Computed values

Ge substituting for Si in Hf3IrAl3Si2 [P31m] (1 in 6) was studied in r2SCAN+rVV10+SOC, where its D(E) averaged from about 0.4 eV below to about 0.4 eV above EF equals 0.514 states/eV per atom. The (11-20) surface of YAlCO [P63mc] (5.1 Å film) was studied in N12-SX, where its computed bandgap equals 1.37 eV. a hexagonal RhAl3(11-20) slab [#194] (6.4 Å film) was studied in DFT (r2SCAN), where its D(E) averaged from about 0.2 eV below to about 0.2 eV above EF equals 0.325 states/eV per atom. Mg(Ca) in rhombohedral CaAu2Al [#166] (1 in 8) was studied in hybrid DFT (HSE06), where its D(E) averaged from about 0.4 eV below to about 0.4 eV above EF equals 0.365 states/eV per atom. Within DFT (PBEsol), v(Gd) (q = 0) (site 2 of 2) in triclinic Gd2V2O7 [#2] (44-atom cell) (remark: not the ground state) is found to have a computed largest spacing between adjacent energy levels near the Fermi level of 2.646 eV and a computed gap between the highest occupied and lowest unoccupied levels of 0.000 eV. Te(i) (q = 0) in tetragonal AgAl2Te4 [#111] (28-atom cell, from the pure elements) was studied in mBEEF (remark: doubtful: it includes the strain energy of another functional's geometry), where its formation energy equals 0.63 eV. Within r2SCAN+rVV10, tetragonal CaGa2SiN4 [#121] is found to have a computed largest spacing between adjacent energy levels near the Fermi level of 2.277 eV and a computed gap between the highest occupied and lowest unoccupied levels of 2.277 eV. Within SevenNet-0 (machine-learned potential), Cu(Mn) (next to 2 Co, 4 Fe and 6 Mn) in orthorhombic Mn2FeCo [#25] (1 in 16) is found to have a substitution energy of 1.10 eV.